DFT results

## zirconium nitride iodide/W0.75Mo0.25Se2 heterobilayer
HSE06 with r2SCAN's spin-orbit shift results
calculated bandgap of W0.75Mo0.25Se2: 1.74 eV
calculated bandgap of ZrNI: 1.17 eV

## bismuth oxychloride/In2Se3-tet heterobilayer
HSE06 with r2SCAN's spin-orbit shift results
calculated bandgap of In2Se3-tet: 1.50 eV
calculated bandgap of BiOCl: 3.51 eV

## palladium diselenide/platinum diselenide heterobilayer
HSE06 with r2SCAN's spin-orbit shift results
calculated bandgap of PtSe2: 1.74 eV
calculated bandgap of PdSe2: 2.25 eV

## PtSSe on MoS2
HSE06 with r2SCAN's spin-orbit shift results
calculated bandgap of MoS2: 2.07 eV
calculated bandgap of PtSSe: 2.11 eV